First-principles data

According to PBEsol, wurtzite AlSb [P63mc] (-0.5% biaxial strain in the (11-20) plane) has a strain perpendicular to the (11-20) plane of 0.349 %.
At the PBEsol level, Y2ScInN4 [R3m] (-1.2% biaxial strain in the (11-20) plane) shows a strain perpendicular to the (11-20) plane of 0.738 %.
According to LDA, C2Hf3Mo3N4 [#156] (ε_biax = -0.75% in the (11-20) plane) has a strain perpendicular to the (11-20) plane of 0.589 %.
According to PBEsol, α-Si3N4 [P31c] (-1.5% biaxial strain in the (11-20) plane) has a strain perpendicular to the (11-20) plane of 1.061 %.
At the PBEsol level, CInTi2 MAX phase (ε_biax = +0.75% in the (11-20) plane) shows a strain perpendicular to the (11-20) plane of -0.316 %.
At the PBE level, HfO3Zn [#161] (ε_biax = -2% in the (11-20) plane) shows a strain perpendicular to the (11-20) plane of 1.659 %.
According to PBEsol, Mg3Zn5S7Se [P3m1] (+1% biaxial strain in the (11-20) plane) has a strain perpendicular to the (11-20) plane of -0.879 %.
At the PBEsol level, W3Mn3Pt2 [P-6m2] (+3% biaxial strain in the (11-20) plane) shows a strain perpendicular to the (11-20) plane of -2.313 %.
According to PBE, HfNi2Sb [P63/mmc] (-1.5% biaxial strain in the (11-20) plane) has a strain perpendicular to the (11-20) plane of 1.451 %.
According to PBEsol, Ti6ZnSn [P-6m2] (+0.5% biaxial strain in the (11-20) plane) has a strain perpendicular to the (11-20) plane of -0.443 %.
At the PBE level, Al3C4Zr2 [#194] (ε_biax = +2% in the (11-20) plane) shows a strain perpendicular to the (11-20) plane of -0.925 %.
According to rVV10, C3Pt2Si3Sn2 [#156] (ε_biax = +2.4% in the (11-20) plane) has a strain perpendicular to the (11-20) plane of -2.211 %.
At the PBEsol level, Re3N [P-6m2] (+1% biaxial strain in the (11-20) plane) shows a strain perpendicular to the (11-20) plane of -0.736 %.
At the PBEsol level, MnSe2Zn [#156] (ε_biax = -2.4% in the (11-20) plane) shows a strain perpendicular to the (11-20) plane of 2.874 %.
According to PBE, h-MgO [P63/mmc] (-2.4% biaxial strain in the (11-20) plane) has a strain perpendicular to the (11-20) plane of 2.771 %.
At the PBEsol level, CNbTa [#156] (ε_biax = +3% in the (11-20) plane) shows a strain perpendicular to the (11-20) plane of -1.754 %.